We ran HSE06 on r2SCAN+rVV10 geometries on a one-monolayer-thick NbOI$_{2}$ nanosheet adopting the NbOI$_{2}$ structure type (at +2% biaxial strain, uniform polarization reversal at fixed lattice) (remark: not checked against measurements; not at this method's own saddle) and found that its switching barrier is 113.77 meV per 8-atom cell.
When the NbOI$_{2}$-type NbOBr$_{2}$ monolayer (at +4% strain along the metal-oxygen chain axis with the other axis held, uniform polarization reversal at fixed lattice) is calculated with HSE06 on r2SCAN+rVV10 geometries (remark: not checked against measurements; not at this method's own saddle), the switching barrier is 241.99 meV per 8-atom cell.